DFT results

rev-vdW-DF2//r²SCAN+rVV10 run on hydroxylated (0001) surface of wurtzite ZnO with 5.6 bridging OH groups per nm², reaction O-[C3H9Si]* + HfCl4 → O-HfCl3* + [C3H9Si]Cl at a full inhibitor layer of (dimethylamino)trimethylsilane (bound by SiMe3(NMe2) + H* → SiC3H9* + C2H7N; 2.8 per nm²), 1.44 nm² surface unit cell (remark: not checked against measurements; the polar slab has an unscreened field; the top may be a constrained point on the way into the layer) finished: transition-state energy (relative to the separated reactants) = 0.39 eV
transition-state theory on r²SCAN+rVV10 run on amorphous HfO2 with 6.7 OH per nm², reaction [C4H7O2]* + Hf(NMe2)4 → NMe2* + [C4H7O2]Hf(NMe2)3* (Hf(NMe2)4 = tetrakis(dimethylamido)hafnium) at a full inhibitor layer of butanoic acid (bound by nPrCOOH + OH* → C4H7O2* + H2O; 5.0 per nm²), 1.19 nm² cell, gas at 10 Pa (remark: not checked against measurements; from a constrained structure, not a true saddle; one patch of a glass that a learned potential made; with estimated vibrations) finished: Arrhenius activation energy of the reaction from the adsorbed state (250 °C) = 3.23 eV, log10 of the prefactor of the reaction from the adsorbed state in s⁻¹ (250 °C) = 7.5, log10 of the rate constant of the reaction from the adsorbed state in s⁻¹ (250 °C) = -23.6, log10 of the reaction probability per collision (250 °C) = -37.0
transition-state theory on optB88-vdW//r²SCAN+rVV10 run on clean TiN(100) surface, MoO2Cl2 adsorbed on a full inhibitor layer of hexafluoroacetylacetone (enol) (bound by Hhfac → C5HO2F6* + ½ H2; 2.8 per nm²), less one molecule per cell,, 1.78 nm² surface unit cell (remark: not checked against measurements; its electronic state is in doubt; with estimated vibrations) finished: Arrhenius activation energy of molecular desorption (400 °C) = 2.50 eV, log10 of the rate constant of molecular desorption in s⁻¹ (250 °C) = -5.0, log10 of the rate constant of molecular desorption in s⁻¹ (400 °C) = 0.4, log10 of the rate constant of molecular desorption in s⁻¹ (550 °C) = 3.8
optB88-vdW//r²SCAN+rVV10 run on clean (110) facet of Mo, reaction MoF6 → MoF4* + F* + F* at a full inhibitor layer of butylphosphonic acid (bound by BuPO3H2 → PC4H10O3* + ½ H2; 5.9 per nm²), 1.54 nm² surface unit cell (remark: not checked against measurements; includes a rearrangement of the surface; the inhibitors move aside, over an unknown barrier) finished: reaction energy (from the separated reactants to the adsorbed products) = 1.79 eV
optB88-vdW//r²SCAN+rVV10 run on clean (110) facet of W, reaction [C4H9S]* + Ru(EtCp)2 → EtCp* + [C4H9S]Ru(EtCp) (Ru(EtCp)2 = bis(ethylcyclopentadienyl)ruthenium) at a full inhibitor layer of butanethiol (bound by BuSH → C4H9S* + ½ H2; 6.1 per nm²), 1.48 nm² surface unit cell (remark: not checked against measurements; an inhibitor lifts off the surface, over an unknown barrier; from a constrained structure, not a true saddle; its electronic state is in doubt) finished: transition-state energy (relative to the separated reactants) = 7.59 eV, activation barrier (from the adsorbed state) = 8.20 eV
ωB97M-V//r²SCAN+rVV10 run on hydroxylated monoclinic ZrO2(-111), with 4.5 bridging OH per nm², carrying the product of O-H* + Mo(MeCp)(CO)2(NO) → O-Mo(CO)2(NO)* + MeCpH, reaction Mo(CO)2(NO)* + H2 → Mo(CO)(NO)(H2)* + CO (with further changes of bonds, with the co-reactant's H-H bond parted), 1.33 nm² surface unit cell (remark: not checked against measurements; other bonds change too; the reference surface relaxed to a lower form) finished: reaction energy (from the separated reactants to the separated products) = 0.78 eV, desorption energy of the gaseous product = 0.20 eV
RPBE//r²SCAN+rVV10 run on clean NiAl(110) surface, reaction BuSH → SH* + C4H9* (BuSH = butanethiol), 0.92 nm² surface unit cell (remark: not checked against measurements) finished: reaction energy (from the separated reactants to the adsorbed products, with the surface annealed) = 0.17 eV
HSE06-D3(BJ)//r²SCAN+rVV10 run on dehydrated surface of amorphous SiO2 bearing strained, exposed Si centers and 1.4 free OH groups per square nanometer, reaction O-H* + Ru(tmm)(CO)3 → O-Ru(CO)3(tmm·H)* (Ru(tmm)(CO)3 = tricarbonyl(trimethylenemethane)ruthenium) at a full inhibitor layer of butanethiol (bound by BuSH → C4H9S* + H*; 0.7 per nm²), 1.45 nm² surface unit cell (remark: not checked against measurements; one patch of a glass that a learned potential made; the slab has a lower form) finished: reaction energy (from the separated reactants to the adsorbed products) = -0.88 eV
transition-state theory on optB88-vdW//r²SCAN+rVV10 run on Ru(0001) surface with a full monolayer of hydrogen adsorbed at fcc sites, tetrakis(ethylmethylamido)hafnium adsorbed, 1.01 nm² surface unit cell (remark: not checked against measurements; another reaction may be faster; crowded by its periodic images) finished: Arrhenius activation energy of molecular desorption (250 °C) = 1.33 eV, log10 of the rate constant of molecular desorption in s⁻¹ (150 °C) = 3.4, log10 of the rate constant of molecular desorption in s⁻¹ (250 °C) = 6.5, log10 of the rate constant of molecular desorption in s⁻¹ (350 °C) = 8.5, log10 of the rate constant of molecular desorption in s⁻¹ (450 °C) = 10.0
rev-vdW-DF2//r²SCAN+rVV10 run on bare CoSi2(111), ending in a Si-Co-Si trilayer, tetrakis(dimethylamido)hafnium adsorbed on a full inhibitor layer of aniline (bound by aniline → C6H6N* + H*; 3.6 per nm²), less one molecule per cell,, 1.10 nm² cell (remark: not checked against measurements) finished: molecular adsorption energy (negative if bound) = -0.82 eV
RPBE//r²SCAN+rVV10 run on distorted cubic TaN(100), bare, reaction Mo(cht)(CO)3 → MoC10H8O3* (in which its C bonds to the surface's N; Mo(cht)(CO)3 = tricarbonyl(cycloheptatriene)molybdenum), 1.54 nm² surface unit cell (remark: r2SCAN+rVV10 missed its lab check on barriers; a structure isn't fully relaxed; its electronic state is in doubt; the ideal slab's distortion is peculiar to this cell) finished: transition-state energy (relative to the separated reactants) = 0.72 eV
HSE06-D3(BJ)//r²SCAN+rVV10 run on amorphous MoO3 with 4.1 × 10¹⁴ OH/cm² (model of Mo native oxide), reaction Hf(MeCp)2Me2 → C14H19Hf* + H* (by C-H scission; Hf(MeCp)2Me2 = dimethylbis(methylcyclopentadienyl)hafnium), 1.46 nm² surface unit cell (remark: not checked against measurements; one patch of a glass that a learned potential made) finished: reaction energy (from the separated reactants to the adsorbed products) = -1.66 eV
transition-state theory on optB88-vdW//r²SCAN+rVV10 run on bare Cu(100), reaction MoCl5 → MoCl4* + Cl*, 1.01 nm² cell, gas at 10 Pa (remark: r2SCAN+rVV10 missed its lab check on sticking probabilities; the saddle may be that of another motion) finished: Arrhenius activation energy of the reaction from the adsorbed state (250 °C) = 0.23 eV, log10 of the rate constant of the reaction from the adsorbed state in s⁻¹ (250 °C) = 10.6, log10 of the reverse rate constant in s⁻¹ (250 °C) = 8.0, log10 of the forward rate per site in s⁻¹, ignoring the reverse reaction (250 °C) = 4.1
HSE06-D3(BJ)//r²SCAN+rVV10 run on a-Al2O3 with a surface OH coverage of 7.2 per nm², H2 adsorbed on a full inhibitor layer of trimethoxy(phenyl)silane (bound by SiPh(OMe)3 + H* → SiC8H11O2* + CH4O; 1.8 per nm²), 1.11 nm² surface unit cell (remark: r2SCAN+rVV10 missed its lab check on layers' densities and losses; one patch of a glass that a learned potential made; the slab has a lower form) finished: molecular adsorption energy (negative if bound) = -0.10 eV
transition-state theory on HSE06-D3(BJ)//r²SCAN+rVV10 run on model of the native oxide film on cobalt, wurtzite CoO(0001) with bridging OH at a surface density of 5.7 nm⁻², reaction Mo(cht)(CO)3 → C10H7MoO3* + H* (by C-H scission, and then H2O leaves to the gas, taking the surface's OH with it; Mo(cht)(CO)3 = tricarbonyl(cycloheptatriene)molybdenum), surface cell area 1.40 nm², p = 10 Pa (remark: r2SCAN+rVV10 missed its lab check on sticking probabilities; a lower path may exist; includes a rearrangement of the surface; the adsorbed molecule has a nearly broken bond) finished: Arrhenius activation energy of the reaction from the adsorbed state (250 °C) = 1.45 eV, log10 of the rate constant of the reaction from the adsorbed state in s⁻¹ (250 °C) = -1.6
r²SCAN+rVV10 run on Si0.5Ge0.5(100)-2×1 surface with one hydrogen atom bonded to each end of every dimer, reaction MoCl5 → MoCl4* + Cl* (opening one of the surface's Si-Ge bonds), 1.22 nm² surface unit cell (remark: this method missed its lab check on barriers; a higher saddle may lie on the way; its electronic state is in doubt; one random arrangement of the alloy; other bonds change too) finished: activation barrier (from the adsorbed state) = 0.87 eV, transition-state energy (relative to the separated reactants) = 0.03 eV
transition-state theory on r²SCAN+rVV10 run on a-WO3 with 4.1 OH/nm² (W native oxide model), reaction C4H10O3P* + H2 → BuPO3H2 + H* at a full inhibitor layer of butylphosphonic acid (bound by BuPO3H2 + OH* → PC4H10O3* + H2O; 1.4 per nm²), surface cell area 1.46 nm², p = 10 Pa (remark: this method missed its lab check on layers' densities and losses; a lower path may exist; one patch of a glass that a learned potential made; other bonds change too) finished: log10 of the net rate per site in s⁻¹, ignoring competing reactions (150 °C) = -23.5, log10 of the net rate per site in s⁻¹, ignoring competing reactions (250 °C) = -18.6, log10 of the net rate per site in s⁻¹, ignoring competing reactions (350 °C) = -15.2, log10 of the net rate per site in s⁻¹, ignoring competing reactions (450 °C) = -12.8
transition-state theory on rev-vdW-DF2//r²SCAN+rVV10 run on β-Si3N4(0001) with 6.0 Cl and 6.0 NH per nm², reaction MoF6 → MoF5(Cl)* + F* (in which the surface's Si-Cl bond parts, with what it took from the surface in brackets), 1.50 nm² cell, gas at 10 Pa (remark: this method missed its lab check on sticking probabilities; a product has no bond to the surface, and might desorb) finished: log10 of the net rate per site in s⁻¹, ignoring competing reactions (150 °C) = -19.8, log10 of the net rate per site in s⁻¹, ignoring competing reactions (250 °C) = -16.1, log10 of the net rate per site in s⁻¹, ignoring competing reactions (350 °C) = -13.5, log10 of the net rate per site in s⁻¹, ignoring competing reactions (450 °C) = -11.7
transition-state theory on ωB97M-V//r²SCAN+rVV10 run on hydroxylated hexagonal La2O3(0001) slab with a surface OH concentration of 10.0 nm⁻², reaction O-H* + HfCl4 → O-HfCl3* + HCl at a full inhibitor layer of aniline (bound by aniline + OH* → C6H6N* + H2O; 3.3 per nm²), surface cell area 1.20 nm², p = 10 Pa (remark: not checked against measurements; from a constrained structure, not a true saddle; the slab has a lower form; the surface has many forms, and lower ones may exist; with estimated vibrations) finished: log10 of the net rate per site in s⁻¹, ignoring competing reactions (150 °C) = -9.1, log10 of the net rate per site in s⁻¹, ignoring competing reactions (250 °C) = -7.2, log10 of the net rate per site in s⁻¹, ignoring competing reactions (350 °C) = -5.9
transition-state theory on rev-vdW-DF2//r²SCAN+rVV10 run on clean (111) facet of Rh, reaction Hf(NMe2)4 → Hf(NMe2)3* + NMe2* (Hf(NMe2)4 = tetrakis(dimethylamido)hafnium) at a full inhibitor layer of butanethiol (bound by BuSH → C4H9S* + ½ H2; 7.0 per nm²), surface cell area 0.99 nm², p = 10 Pa (remark: not checked against measurements; a structure isn't fully relaxed; a surface atom is drawn up, over an unknown barrier; from a constrained structure, not a true saddle; its electronic state is in doubt; r2SCAN+rVV10's magnetism here may be an artefact; the top may be a constrained point on the way into the layer; with estimated vibrations) finished: log10 of the rate constant of the reaction from the adsorbed state in s⁻¹ (250 °C) = -41.0